Crystal & Symmetry & Case & Method & Remark & Result \\
\hline
TiNb2Mo6 & P-1 & (010) surface, 13.3 Å film & PBEsol & - & work function 4.6 eV \\
Sr2H2BrI & P4mm & neutral iodine-on-bromine antisite defect, 24-atom simulation cell, with respect to the elemental phases & r2SCAN+rVV10 & doubtful: it includes the strain energy of another functional's geometry & formation energy 0.7 eV \\
Pd3Y4Ge & Pmm2 & neutral yttrium vacancy (next to 4 Ge and 3 Pd), simulation box of 32 atoms & r²SCAN & - & mean outward shift of the defect site's first shell of neighbours 0.010 Å; largest shift of a host atom 0.174 Å \\
high-pressure clinoenstatite (MgSiO3) & C2/c & hydrogen replacing oxygen (4-fold site), 1/24 substitution & r²SCAN & doubtful: the cell isn't fully relaxed & substitution energy 7.7 eV \\
Sn3La5Br & P6_3/mcm & neutral tin-on-bromine antisite defect, simulation box of 36 atoms & mBEEF & - & density of states within about 0.4 eV of the Fermi level 0.810 states/eV per atom \\
TaNb3C2 & Pmn21 & - & PBEsol & - & density of states within about 0.4 eV of the Fermi level 0.403 states/eV per atom; shear modulus (Hill average) 134.8 GPa; Young's modulus (Hill average) 342.7 GPa; Poisson's ratio (Hill average) 0.272; longitudinal speed of sound in a polycrystal 6.636 km/s; transverse speed of sound in a polycrystal 3.716 km/s \\
UCs2O4 & I4/mmm & vanadium replacing uranium, 1/5 substitution & PBEsol & - & lattice constant a 4.483 Å; lattice constant c 14.38 Å; mean distance from the doped site to its 2 nearest neighbours 1.688 Å; change in volume per atom 1.985 % \\
CoPtNi3Cu2Al7 & Amm2 & - & r²SCAN & - & density of states within about 0.4 eV of the Fermi level 0.288 states/eV per atom; spin polarisation near the Fermi level 1.22 %; largest spin moment on one atom 0.851 μB \\
PbGa3Zn6Sr3Ge2 & Fmm2 & - & LDA & - & theoretical band gap 0.0 eV \\
CoPtCu & I4mm & - & PBEsol & without LO-TO splitting & highest zone-center phonon 262 cm-1 \\
Zn2La3Sr & P4/mmm & magnesium replacing zinc, 1/8 substitution & HSE06 & doubtful: it includes the strain energy of another functional's geometry & substitution energy 0.4 eV \\
Au3InSbBi & P2_1/m & - & GAM & doubtful: it includes the strain energy of another functional's geometry & formation energy 0.1 eV/atom \\
NbMo15 & Pm-3m & neutral Mo vacancy (site 4 of 4), 32-atom cell & r²SCAN & - & density of states within about 0.4 eV of the Fermi level 0.567 states/eV per atom \\
CdPd & P4/mmm & (110) slab, 4.2 Å thin film & r²SCAN & - & density of states within about 0.2 eV of the Fermi level 0.369 states/eV per atom \\
Bi2NiTi4 & I4/mcm & (101) slab, 10.8 Å thin film & BEEF-vdW & doubtful & work function 3.9 eV \\
AlCuTi & P-6m2 & neutral aluminum-on-copper antisite defect, 36-atom simulation cell, with respect to the elemental phases & PET-MAD-S 1.6 (machine-learned potential) & - & formation energy -0.4 eV \\